According to DFT-PBEsol, the (110) surface of MgAgBi (space group F-43m) (16.4 Å film) has an electronic density of states near the Fermi level (within about 0.2 eV) of 0.224 states/eV per atom.
At the DFT-PBEsol level, the (010) surface of Nb3As2P (space group Imm2) (15.2 Å film) shows an electronic density of states near the Fermi level (within about 0.2 eV) of 0.471 states/eV per atom.
At the DFT-r2SCAN level, Co2Al5 (space group R-3m) shows an electronic density of states near the Fermi level (within about 0.2 eV) of 0.455 states/eV per atom, a spin polarization ratio near the Fermi energy of -37.38 % and a largest local magnetic moment (spin contribution) of 0.961 Bohr magnetons.
According to DFT-HSE06, a film, in (111) orientation, of Cr2Pt6B (about 14 Å thick (on the ordered crystal's own axes), with V for the outermost Cr) has an electronic density of states near the Fermi level (within about 0.2 eV) of 0.288 states/eV per atom, a spin polarization ratio near the Fermi energy of 6.74 % and a largest local magnetic moment (spin contribution) of 3.622 Bohr magnetons.
According to DFT-PBEsol, the (101) surface of TiMo2Ga2 (space group P4/mbm) (9.1 Å film) (remark: doubtful: the cells may differ in a second way, such as a distortion that only some of them made, so their differences needn't come from the stated change) has an electronic density of states near the Fermi level (within about 0.2 eV) of 0.676 states/eV per atom.
At the DFT-r2SCAN level, LaZn3Si (space group I4mm) shows an electronic density of states near the Fermi level (within about 0.2 eV) of 0.258 states/eV per atom.
At the DFT-HSE06 level, Ru2PtAl3(101) surface (space group P4/mmm) (5.7 Å film) (remark: doubtful) shows an electronic density of states near the Fermi level (within about 0.2 eV) of 0.335 states/eV per atom.
According to r2SCAN+D3(BJ), Au5Ag (space group Cmmm) has an electronic density of states near the Fermi level (within about 0.2 eV) of 0.275 states/eV per atom.
At the DFT-PBEsol level, PdZn3 (space group I4/mmm) shows an electronic density of states near the Fermi level (within about 0.2 eV) of 0.310 states/eV per atom.
At the PBEsol+SOC level, the (0001) surface of MnPt2Ni9 (space group P-3m1) (6.2 Å film) shows an electronic density of states near the Fermi level (within about 0.2 eV) of 1.514 states/eV per atom, a largest local magnetic moment (spin contribution) of 3.406 Bohr magnetons and a highest atom-resolved orbital moment m_L in absolute value of 0.078 Bohr magnetons.
At the DFT-HSE06 level, Sc4Rh3Cu (space group P4/mmm) shows an electronic density of states near the Fermi level (within about 0.2 eV) of 0.365 states/eV per atom.
According to optB88-vdW, Pd3Se2(0001) surface (space group R32) (7.8 Å film) has an electronic density of states near the Fermi level (within about 0.2 eV) of 0.960 states/eV per atom.
At the v2-sregTM level, RbO2F2(010) surface (space group C2/m) (6.6 Å film) shows an electronic density of states near the Fermi level (within about 0.2 eV) of 0.377 states/eV per atom.
According to DFT-PBEsol, RuRhCo(100) surface (space group I4mm) (9.2 Å film) has an electronic density of states near the Fermi level (within about 0.2 eV) of 1.425 states/eV per atom, a spin polarization ratio near the Fermi energy of -7.67 % and a largest local magnetic moment (spin contribution) of 1.728 Bohr magnetons.
At the DFT-r2SCAN level, a (001) film of CaNiIn2 (about 8 Å thick, with Sn for the outermost In) shows an electronic density of states near the Fermi level (within about 0.2 eV) of 0.631 states/eV per atom.
According to DFT-r2SCAN, MnHgSe2(11-20) surface (space group R-3m) (6.7 Å film) has an electronic density of states near the Fermi level (within about 0.2 eV) of 0.252 states/eV per atom, a spin polarization ratio near the Fermi energy of 74.89 % and a largest local magnetic moment (spin contribution) of 3.702 Bohr magnetons.
At the DFT-HSE06 level, TiNi3Al4(100) surface (space group I4/mmm) (9.7 Å film) shows an electronic density of states near the Fermi level (within about 0.2 eV) of 0.331 states/eV per atom, a spin polarization ratio near the Fermi energy of -10.20 % and a largest local magnetic moment (spin contribution) of 1.526 Bohr magnetons.
At the HSEsol level, an atomically thin sheet of TiMoReS6 (space group Cm) (2 layers) shows an electronic density of states near the Fermi level (within about 0.2 eV) of 0.110 states/eV per atom.
At the DFT-r2SCAN level, VPd5(010) surface (space group Cmmm) (22.8 Å film) shows an electronic density of states near the Fermi level (within about 0.2 eV) of 0.960 states/eV per atom, a spin polarization ratio near the Fermi energy of 42.52 % and a largest local magnetic moment (spin contribution) of 1.606 Bohr magnetons.
At the BLYP level, a (100) film of Fe2CoPdNi2 (about 11 Å thick (on the ordered crystal's own axes)) shows an electronic density of states near the Fermi level (within about 0.2 eV) of 0.998 states/eV per atom, a spin polarization ratio near the Fermi energy of -66.84 % and a largest local magnetic moment (spin contribution) of 3.072 Bohr magnetons.
At the DFT-PBEsol level, CaCu2Zn2(100) surface (space group I4/mmm) (4.1 Å film) shows an electronic density of states near the Fermi level (within about 0.2 eV) of 0.425 states/eV per atom.
At the DFT-HSE06 level, Sc5ZrRh6(010) surface (space group Cmmm) (6.7 Å film) shows an electronic density of states near the Fermi level (within about 0.2 eV) of 0.544 states/eV per atom.
According to HSE03+SOC, BaAg2Al(10-10) surface (space group P63/mmc) (11.9 Å film) has an electronic density of states near the Fermi level (within about 0.2 eV) of 0.569 states/eV per atom.
At the DFT-PBEsol level, Mg2GaGe(010) surface (space group P21/m) (7.9 Å film) shows an electronic density of states near the Fermi level (within about 0.2 eV) of 0.424 states/eV per atom.
According to DFT-r2SCAN, Ti2Nb (space group I4/mmm) has an electronic density of states near the Fermi level (within about 0.2 eV) of 1.654 states/eV per atom and a ⟨v_F⟩ of 2.829 10⁵ m/s.
At the DFT-PBEsol level, a film, in (110) orientation, of Cs2Rh2NiS4 (about 8 Å thick (on the ordered crystal's own axes), with O for the outermost S) shows an electronic density of states near the Fermi level (within about 0.2 eV) of 0.616 states/eV per atom, a spin polarization ratio near the Fermi energy of 5.60 % and a largest local magnetic moment (spin contribution) of 0.404 Bohr magnetons.
According to DFT (LDA), Pu2Pd2In(100) surface (space group P4/mbm) (11.1 Å film) (remark: not the ground state) has an electronic density of states near the Fermi level (within about 0.2 eV) of 3.752 states/eV per atom, a spin polarization ratio near the Fermi energy of 83.01 % and a largest local magnetic moment (spin contribution) of 5.048 Bohr magnetons.
At the DFT-HSE06 level, MnAu3(0001) surface (space group P63/mmc) (11.7 Å film) (remark: not the ground state) shows an electronic density of states near the Fermi level (within about 0.2 eV) of 0.270 states/eV per atom and a largest local magnetic moment (spin contribution) of 4.625 Bohr magnetons.
At the HSE06+D3(BJ) level, an atomically thin sheet of TiTe2 (space group R-3m) (2 layers) shows an electronic density of states near the Fermi level (within about 0.2 eV) of 0.298 states/eV per atom.
At the BEEF-vdW level, Ag7Cu2(100) surface (space group C2/m) (4.3 Å film) (remark: doubtful) shows an electronic density of states near the Fermi level (within about 0.2 eV) of 0.336 states/eV per atom.
At the HSE12s level, the (100) surface of CaScTaIr2 (space group I-4m2) (8.7 Å film) shows an electronic density of states near the Fermi level (within about 0.2 eV) of 0.709 states/eV per atom.
At the DFT-r2SCAN level, the (100) surface of TiNiSi2 (space group P4/nmm) (10.7 Å film) shows an electronic density of states near the Fermi level (within about 0.2 eV) of 0.661 states/eV per atom.